First-principles data

Q: What does DFT (PBEsol) give for an As-for-Sb substitution (As_Sb) in AgSbO3 (C2/m, no. 12) (substituted fraction x = 1/6)?
A: The substitution energy E_sub is 0.62 eV.

Q: What does DFT (r2SCAN) give for a HgCdS2(010) slab (Pmc2_1, no. 26) (21.5-Å-thick slab)?
A: The calculated Eg (direct) is 0.953 eV.

Task: estimate the DFT (r2SCAN) result for a Ni2TiLaGe2(11-20) slab (P-3m1, no. 164) (4.1-Å-thick slab).
Answer: calculated electronic band gap 0.00 eV

Task: estimate the DFT (PBEsol) result for a FeCd4OSe4(100) slab (I-4, no. 82) (13.6-Å-thick slab).
Answer: D(E) averaged from about 0.2 eV below to about 0.2 eV above EF 0.386 states/eV per atom, spin polarization ratio near the Fermi energy -96.42 % and max. atomic spin moment ms 3.224 Bohr magnetons

Q: What does sX-LDA give for a sheet of Pt2Hf2S3Se5 (Cm, no. 8) (1 monolayer)?
A: The calculated electronic band gap is 0.92 eV.

Q: What does AM05 give for Ni7CoGe4 (Pm, no. 6)?
A: The D(E) averaged from about 0.4 eV below to about 0.4 eV above EF is 0.492 states/eV per atom.

Task: estimate the HISS result for a Ga2SiSe(110) slab (I-42d, no. 122) (8.0-Å-thick slab) (remark: doubtful: it includes the strain energy of another functional's geometry).
Answer: surface energy per unit area 0.76 J m-2

Task: estimate the SCAN+rVV10 result for RaI3Br (P1, no. 1) (remark: doubtful: it includes the strain energy of another functional's geometry).
Answer: excess enthalpy over a mechanical mixture of P-1 RaI4 and P-1 RaBr4 -19.63 meV atom⁻¹

Q: What does rVV10 give for a sheet of ScLiI4 (C2/m, no. 12) (number of layers: 2)?
A: The VBM depth below vacuum is 6.17 eV.

Task: estimate the DFT (LDA) result for a Mg-for-Mn substitution (Mg_Mn) in Cu4PdMn (F-43m, no. 216) (substituted fraction x = 1/4).
Answer: D(E) averaged from about 0.4 eV below to about 0.4 eV above EF 0.473 states/eV per atom, spin polarization ratio near the Fermi energy -17.35 %, net μ_spin per cell 12.36 Bohr magnetons and max. atomic spin moment ms 3.735 Bohr magnetons

Task: estimate the PBEsol+DMFT result for ScNiGa2 (Cmcm).
Answer: largest paramagnetic-state d-shell local moment at long times 0.026 Bohr magnetons, maximum equal-time d-shell moment 0.998 Bohr magnetons and quasi-particle mass in units of the bare band mass 1.067

Task: estimate the rSCAN result for Ag2CuLiCl4 (I-42m, no. 121) (remark: doubtful: it includes the strain energy of another functional's geometry).
Answer: E_form -0.93 eV/atom

Q: What does HISS give for a ZnCo4Hf5(110) slab (P4/mmm, no. 123) (4.4-Å-thick slab)?
A: The calculated electronic band gap is 0.00 eV.

Task: estimate the DFT (PBEsol) result for PbCaGeO4 (Fdd2, no. 43) (remark: doubtful).
Answer: electron effective mass m* 1.04 mₑ

Task: estimate the DFT (r2SCAN) result for a P-for-S substitution (P_S) (next to 1 Cu, 1 Hf and 2 Sc) in HfCuScS4 (Imma, no. 74) (substituted fraction x = 1/16).
Answer: substitution energy E_sub 2.61 eV

Task: estimate the DFT (r2SCAN) result for Ga2Au6Ag2Sb (Cm, no. 8) (remark: doubtful: it relaxed to a cell whose proportions differ from the given one's by over 8%).
Answer: incompressibility 80 GPa

Q: What does optPBE-vdW give for an In-for-Mg substitution (In_Mg) in MgSrBa2 (P4/mmm, no. 123) (substituted fraction x = 1/8) (remark: doubtful: it includes the strain energy of another functional's geometry)?
A: The substitution energy E_sub is -0.89 eV.

Task: estimate the DFT (r2SCAN) result for a neutral In antisite on the Sr site (In_Sr) (18-fold site) in Al8InSr5 (R-3m, no. 166) (pure-element reservoirs, 28-atom supercell).
Answer: defect formation enthalpy ΔHf 1.32 eV

Q: What does DFT (r2SCAN) give for Co2RhNiMg4Sb4 (I222, no. 23)?
A: The mean Ni–neighbor distance (12 nearest neighbors) is 2.800 Å.

Q: What does r2SCAN+SOC give for RbCaBrI2 (P21/m) (remark: doubtful: it includes the strain energy of another functional's geometry)?
A: The E_form is -2.04 eV/atom.

Task: estimate the HSE12 result for the (010) surface of FeCo5Ni12 (Cmmm) (10.5 Å film) (remark: doubtful: the cells may be in different spin or electronic states, so their differences needn't come from the stated change).
Answer: magnetic moment 1.34 μ_B/atom

Q: What does hybrid DFT (HSE06) give for a ZnPt2RhSc4(10-10) slab (R-3m, no. 166) (5.3-Å-thick slab) (remark: doubtful: it includes the strain energy of another functional's geometry)?
A: The surface energy per unit area is 1.53 J m-2.

Q: What does DFT (r2SCAN) give for CdCu2GeS4 (I-42m, no. 121)?
A: The lattice constant a is 5.498 Å, the lattice constant c is 10.47 Å, the mass density is 4.620 g cm⁻³, the ⟨dNN⟩ is 2.300 Å and the closest atom–atom distance is 2.250 Å.
Measurements on CdCu2GeS4 (orthorhombic, Pmn21) find a density of 4.6067 g/cm³ (from X-ray cell).

Q: What does DFT (r2SCAN) give for the neutral P vacancy (V_P) (site 4 of 6) in Ga7P6Sb (R3m, no. 160) (42-site supercell) (remark: doubtful)?
A: The net μ_spin per cell is 1 Bohr magnetons and the max. atomic spin moment ms is 0.119 Bohr magnetons.